SrCa3SiTe2 (C2) by HSE06 => calculated smallest direct gap 1.74 eV
Mg3ZrS4 (P63/mmc) by r²SCAN => high-frequency dielectric constant ε_∞ (r2SCAN) 8.85
Cs2Cd2AsBr3 (P-4m2) by r2SCAN+rVV10 => magnetic moment 0.00 Bohr magnetons per atom
SrCaHf2O6 (Pmc2_1) by r²SCAN => formation enthalpy -3.64 eV atom⁻¹
gallium chloride (Cmce), (001) facet by HSE06, as a correction to r2SCAN+rVV10 (remark: about 0.4 eV more on a face of like energy) => E_vac − E_VBM (HSE06) 8.76 eV, E_vac − E_C (HSE06) 3.41 eV
Ag7Cr4O16 (R-3m), neutral Ag vacancy, Ag-rich by r²SCAN => E_form 1.06 eV
Cu3SbTe4 (Pmn2_1), (010) facet, slab: large by BEEF-vdW, on RPBE's structures => adsorption energy ΔE_H calculated with the BEEF-vdW functional 0.31 eV, CO adsorption energy (BEEF-vdW) -0.45 eV, BEEF-vdW adsorption energy difference E_ads(H) − E_ads(CO) 0.75 eV
Li4NH (I41/a) by r²SCAN => crystal density 1.24 g cm⁻³, decomposition energy (negative if stable) -3 meV per atom, atomization energy per atom 2.70 eV atom⁻¹